1. O-site vacancy near the SiO$_{2}$ (nitrided)/SiC (4H, polar faces) interface, 4.3 Å inside amorphous SiO$_{2}$ from interface 2 between nitrided SiO$_{2}$ and the (000-1) C face of 4H-SiC, 2-fold Si-coordinated site: HSE06 (remark: one site in one model) integrated spin density in charge state +2 0.00 Bohr magnetons, d(Si–Si), shortest across the vacancy in the +2 charge state 5.37 Å
2. the reaction Al(N(CH3)2)(EtCp)* → Al(N(CH3)2)* + (EtCp)* on Al/Ir-terminated IrAl(110): RPBE//rev-vdW-DF2 E$_{TS}$ − E$_{IS}$, with the adsorbed reactant as initial state 0.39 eV
3. periclase (MgO), Al$_{i}$ defect, charge state +3, free-carrier scattering neglected: PBEsol (partly with r2SCAN force constants) + T-matrix and Boltzmann transport (remark: the same calculation in r2SCAN missed its lab check on dopants that give free carriers; the defect's scattering is probably a little low) phonon thermal conductivity at room temperature and a defect density of 1 × 10¹⁷ cm⁻³ 54.2 W/mK, κ$_{ph}$ (T = 300 K, n$_{def}$ = 1 × 10¹⁸ cm⁻³) 53.7 W/mK, κ$_{ph}$ (T = 300 K, n$_{def}$ = 1 × 10¹⁹ cm⁻³) 49.3 W/mK, phonon thermal conductivity at room temperature and a defect density of 1 × 10²⁰ cm⁻³ 30.9 W/mK, k$_{L}$ (300 K, defect conc. 1e21 cm⁻³) 12.7 W/mK
4. amorphous In-Ga-O with In:Ga = 3:1, O atom (bonded to 3 In; 2.85 Å from the defect) at an O vacancy holding two H (charge +2; as one H on metal and a hydroxyl; the missing O was bonded to 1 In and 2 Ga; nearest metals Ga at 1.7 Å, Ga at 2.2 Å, In at 2.4 Å, In at 3.2 Å and Ga at 3.4 Å): r²SCAN (remark: not checked against measurements; a learned potential made the glass; includes a lasting rearrangement of the glass; without the cell's charged background, about 0.2 eV higher per unit of positive charge; with the core hole its sign may differ) initial-state contribution to the O 1s binding energy shift from the average over O atoms in the defect-free film -0.35 eV, initial-state O 1s core-level shift (CLS) from the same atom's binding energy in the pristine structure 0.34 eV
5. bare a-Al$_{2}$O$_{3}$, bis(ethylcyclopentadienyl)ruthenium adsorbed, surface cell area 1.11 nm²: HSE06-D3(BJ)//r2SCAN+rVV10 (remark: not checked against measurements; includes a rearrangement of the surface; one patch of a glass that a learned potential made) energy change on adsorption of the intact molecule (negative if bound) -1.77 eV
6. CCHC(C)CHCHCC(ads) → CCHCHC(C)CHC(ads) + C(ads) on Ru(0001): harmonic transition-state theory on RPBE//rev-vdW-DF2 log10(k$_{1}$/s⁻¹), forward step, T = 200 °C 5.4, log10(k$_{1}$/s⁻¹), forward step, T = 300 °C 6.7, log10(k$_{1}$/s⁻¹), forward step, T = 400 °C 7.7, log10 of the reverse reaction rate per site in s⁻¹ at unit coverages and 300 °C 1.6
7. gaseous BCl2(OSiH3), name: dichloro(siloxy)borane: ωB97M-V//ωB97X-D3(BJ) Cl 3p character of the orbital vacated on vertical ionization 96 %, RMS radius of the vertically ionized orbital 1.9 Å
8. α-cristobalite SiO2(101) with 4.9 single silanols per nm², surface Si atom (bonded to 3 O, and to F of the adsorbate; 1.8 Å below the adsorbate-free surface's top heavy atom) beside reacted ClF3 (split into ClF2HO (with OH from the slab, with no bond to the surface) and F (on Si)), coverage 0.61 per nm²: r2SCAN on r2SCAN+rVV10 geometries (remark: other products may be lower) Q$_{Bader}$ of Si (ground state) 3.25 e, atoms-in-molecules (AIM) charge on Si with the core vacancy present and its charge counted 3.55 e
9. the reaction CH3* → CH2* + H* on Al/Co-terminated CoAl(110): RPBE//rev-vdW-DF2 (remark: not checked against measurements) ΔE$_{r}$ (each adsorbed species calculated separately) -0.02 eV
10. amorphous Ga-Zn-O with Ga:Zn = 5:1, O atom (bonded to 3 Ga; 3.86 Å from the defect) at interstitial H (charge -1; as H on metal; nearest metals Zn at 1.7 Å, Ga at 1.7 Å, Zn at 3.1 Å, Ga at 3.2 Å and Zn at 3.2 Å): HSE06 on r2SCAN geometries (remark: such values missed their lab check; a learned potential made the glass; usually not the lowest form at this charge; includes a lasting rearrangement of the glass) C_Q (e²qQ/h) of ¹⁷O 3.14 MHz
11. a-InGaZnO$_{4}$ (cooling rate 3 K/ps), O atom (bonded to 2 In and 2 Ga; 1.77 Å from the defect) at an O vacancy holding one H (charge +1; as H on metal; the missing O was bonded to 3 Ga; nearest metals Ga at 1.6 Å, Ga at 2.1 Å, Ga at 2.7 Å, Ga at 2.8 Å and In at 3.3 Å): r²SCAN (remark: such values missed their lab check; a learned potential made the glass; includes a lasting rearrangement of the glass) C_Q (e²qQ/h) of ¹⁷O 2.88 MHz, η$_{Q}$ 0.57
12. Al$_{2}$PdLi (space group No. 225), at the r2SCAN equilibrium geometry: LAK average Fermi velocity 11.7 ×10⁵ m/s
13. α-TeO$_{2}$ (space group No. 92), P$_{O}$ defect: r²SCAN (remark: this charge state isn't settled) P–O nearest-neighbour bond length for charge +5 1.51 Å, off-center displacement of P (charge state +5) 1.72 Å, P–O nearest-neighbour bond length for charge +4 1.51 Å, off-center displacement of P (charge state +4) 1.84 Å, P–O nearest-neighbour bond length for charge +2 1.52 Å, off-center displacement of P (charge state +2) 1.17 Å
14. β-Si$_{3}$N$_{4}$, Y$_{Si}$ defect, charge -2, spin 1/2, about Cs symmetry, nucleus: Si with 4 N at 1.65 to 1.81 Å, 2.9 Å from the atom with the most spin, mean of 2 alike: HSE06 (remark: this charge is never the stable one; the isotropic part lacks core polarization) ²⁹Si HFC A$_{xx}$ (principal value of smallest magnitude) 3.42 MHz, ²⁹Si hyperfine parameter A$_{2}$ (principal values ordered by magnitude) 3.65 MHz, ²⁹Si principal hyperfine coupling constant of largest magnitude -32.7 MHz
15. Li2AuIn (space group F-43m), r2SCAN structure: r2SCAN + Boltzmann transport with a constant mean free path (remark: not checked against measurements) three-axis-averaged transverse orbital Δρ/ρ(0) at Bℓ = 100 T nm (ℓ the mean free path) 0.41 %, three-axis-averaged transverse orbital Δρ/ρ(0) at Bℓ = 1000 T nm (ℓ the mean free path) 16 %, longitudinal Lorentz-force magnetoresistance Δρ/ρ$_{0}$ (three-axis mean, B × mean free path = 100 T nm) 0.32 %, longitudinal Lorentz-force magnetoresistance Δρ/ρ$_{0}$ (three-axis mean, B × mean free path = 1000 T nm) 9.7 %
16. the gas-phase dissociative ionization e⁻ + Sb(OEt)2 → Sb(OEt) + OEt⁺ (rearranged) + 2 e⁻: ωB97M-V//ωB97X-D3(BJ) (remark: not checked against measurements) thermochemical threshold E$_{th}$(0 K) 9.08 eV
17. alpha-GaN, Re$_{Ga}$ defect, spin state with total moment 0 μB for defect charge +4 and 1 μB for defect charge +3: DD-r2SCAN (remark: an unsure charge correction; such values missed their lab check) vertical emission energy for radiative electron capture at charge state +4 2.69 eV, vertical optical transition energy for hole ionization at q = +4 1.00 eV
18. wurtzite GaN with Ca on 16.7% of the cation sites and Zr on 16.7% of the cation sites, stress-free, one quasi-random Ga32Ca8Zr8N48 cell: r2SCAN+rVV10 (remark: not checked against measurements) low-frequency dielectric constant for E ⊥ c, clamped cell 11.59, static dielectric constant parallel to c at constant strain, ε$_{∥}$^S 14.35
19. a-InGaZnO (In:Ga:Zn = 1:1:4), Zn atom (bonded to 4 O at 1.89 to 2.19 Å), defect-free, melt-quenched sample 3: r²SCAN (remark: such values missed their lab check; a learned potential made the glass; the sign means little, as η is near 1) ⁶⁷Zn quadrupolar coupling constant C_Q -15.9 MHz, η$_{Q}$ 0.99
20. an isolated pair of neutral Ca and Co atoms, lowest electronic state found, head-on collision, by centre-of-mass energy: scalar-relativistic r2SCAN (remark: not checked against measurements; r2SCAN's free Co atom has a configuration that isn't the lowest in CCSD(T)) classical turning point at 1 eV 1.607 Å, classical turning point at 3 eV 1.479 Å, classical turning point at 10 eV 1.310 Å, classical turning point at 30 eV 1.124 Å, classical turning point at 100 eV 0.891 Å
21. *CHNH$_{2}$ → *CHNH + *H over Cu(111): rev-vdW-DF2 (remark: this method missed its lab check) E$_{TS}$ − E$_{IS}$, with the adsorbed reactant as initial state 1.12 eV
22. defect complex of N_O and H near the interface of amorphous Al$_{2}$O$_{3}$ on amorphous InGaZn$_{4}$O$_{7}$, in the amorphous InGaZn$_{4}$O$_{7}$, 6.4 Å away from interface 1: HSE06 (remark: one site in one model; a metastable level; the glass itself may hold the carrier; includes a wider rearrangement of the stack; this method missed its lab check) E$_{t}$ − E$_{v}$ (+2/+1), a-InGaZn$_{4}$O$_{7}$ 1.99 eV, E$_{t}$ − E$_{v}$ (+1/0), a-InGaZn$_{4}$O$_{7}$ 0.59 eV
23. amorphous In-Ga-O with In:Ga = 1:1, In atom (with a share of the trapped electrons; neighbours O at 2.06, 2.12, 2.12 and 2.42 Å; nearest metal In at 3.03 Å; 1.76 Å from the defect) at an O vacancy (charge 0; the missing O was bonded to 3 In; nearest metals In at 1.8 Å, In at 2.0 Å, In at 2.0 Å, Ga at 3.2 Å and In at 3.6 Å): r²SCAN (remark: a learned potential made the glass) increase in s-electron count within the atomic sphere relative to the same atom without the defect 0.09
24. GaP (space group No. 216), substitutional Mn on the Ga site at the P-core 30° Shockley partial, Burgers vector 1/6⟨112⟩, line along ⟨110⟩, glide plane (111), core structure: glide set, with its core atoms paired along the line, one defect per 15.4 Å of line: r²SCAN (remark: this method missed its lab check in Si; includes the potential of a charged line, which depends on the cell) binding energy to the dislocation in charge state -1 (positive = attractive) 0.61 eV